Computed values

## CoNi3O4 (space group P2/m)
PBEsol results
max. atomic spin moment ms: 2.293 μB

## LuRbTe2 (space group I4/mcm)
SevenNet-0 (machine-learned potential) results
G_Hill: 5.62 GPa
E_Hill: 14.63 GPa
elastic constant C11: 17.03 GPa
elastic constant C12: 4.76 GPa
elastic constant C13: 7.12 GPa
elastic constant C33: 53.03 GPa

## ordered Ta0.25Nb0.75O2 (space group C2/m)
MACE-MPA-0 (machine-learned potential) results
average volume per atom: 12.2 Å3/atom

## 2H-AsGa
LDA results
directionally averaged hole effective mass (harmonic mean): 0.082 m_0
measured: AsGa (F-43m): hole mass = 0.5 m_e (averaged)

## ZrNbCN (space group P4/mmm), -1.5% uniaxial strain along [001], other dimensions held
vdW-DF-cx results
density of states N(E) averaged over approximately EF ± 0.2 eV: 0.358 states/eV per atom
average vF: 7.862 10⁵ m/s
ΔE vs. the undeformed cell: 5.811 meV/atom
stress along the uniaxial loading direction (positive for tension): -11.02 GPa

## eta-Fe5Si3, -3.6% (0001) biaxial strain
LDA results
density of states N(E) averaged over approximately EF ± 0.4 eV: 0.871 states/eV per atom
spin polarization near EF: -34.45 %
max. atomic spin moment ms: 1.670 μB
measured: unstrained Fe5Si3 (Mn5Si3 type, P63/mcm): ordered moment = 1.55 μB (for Fe, other of two inequivalent Fe sites)

## tetragonal FeTe (space group P4/nmm)
PET-OMat-S (machine-learned potential) results
remark: doubtful: it includes the strain energy of another functional's geometry
heat of formation: -0.06 eV/atom

## Bi2MgO6Ti (space group R-3), (0001) plane strained biaxially by +3%, remaining dimensions unchanged
SevenNet-0+D3(BJ) (machine-learned potential) results
ΔE vs. the undeformed cell: 18.20 meV/atom
mean in-plane stress σ∥ (positive = tensile): 7.260 GPa

## Ti2S3Se, sheet
PBE results
electron affinity χ: 5.83 eV

## Ga2InP3 (space group Imm2)
GW (G0W0@PBE) results
calculated Eg^dir: 2.070 eV

## ordered Cd0.5Zn0.5S (space group P-4m2)
PBEsol results
calculated Eg^dir: 1.375 eV

## ordered AlSe0.5S0.5 (space group P-6m2), at p = 1 GPa
PBE+D3(BJ) results
remark: without LO-TO splitting
highest Γ-point phonon frequency: 490 cm-1

## In7Te10 (space group R32), -1.2% (11-20) biaxial strain
PBEsol results
ΔE vs. the undeformed cell: 1.270 meV/atom
mean in-plane stress σ∥ (positive = tensile): -0.489 GPa

## Ge2MgO6Zn (space group R3), in the unit cell of MgZnSn2O6
LDA results
remark: doubtful
directionally averaged hole effective mass (harmonic mean): 1.960 m_0

## AlCTaTi (space group P-3m1), P-3m1 ordering, 17% unlike pairs
PBEsol results
heat of formation: -0.69 eV/atom

## Ni4GeSi (space group P-6m2)
PBEsol results
heat of formation: -0.45 eV/atom